LiO$_{6}$Sr$_{3}$Tc [No. 167]
functional: r2SCAN
hole effective mass in the ab plane: 21 mₑ
c-axis hole mass m$_{h}$,c: 2.1 mₑ

Hf2N2Se [P-3m1]
functional: r2SCAN
hole effective mass in the ab plane: 0.69 mₑ
c-axis hole mass m$_{h}$,c: 0.35 mₑ

Cs$_{2}$Ge$_{3}$O$_{9}$Ti [No. 176]
functional: r2SCAN
hole effective mass in the ab plane: 11 mₑ
c-axis hole mass m$_{h}$,c: 2.1 mₑ

CdS$_{5}$Zn$_{4}$ [No. 156]
functional: r2SCAN
hole effective mass in the ab plane: 0.93 mₑ

AgCoO$_{4}$Rb$_{2}$ [No. 38]
functional: r2SCAN+U
hole effective mass along the a axis: 17 mₑ

Ac$_{2}$Br$_{8}$Sn [No. 12]
functional: r2SCAN+rVV10
hole eff. mass (b direction): 3.5 mₑ
m$_{h}$* at 20° from [101]: 9.7 mₑ

F$_{6}$IrRu [No. 148]
functional: r2SCAN
hole effective mass in the ab plane: 7.5 mₑ
c-axis hole mass m$_{h}$,c: 4.5 mₑ

Na$_{2}$Np$_{3}$Te$_{6}$Tl [No. 12]
functional: r2SCAN+rVV10
hole eff. mass (b direction): 0.32 mₑ
c-axis hole mass m$_{h}$,c: 0.44 mₑ